Simulation summary

At the HSE06 level, a Zn-for-Ag substitution (Zn(Ag)) in AgPt3La4 [Pmm2] (1 out of 4) shows a substitution energy of -0.1 eV.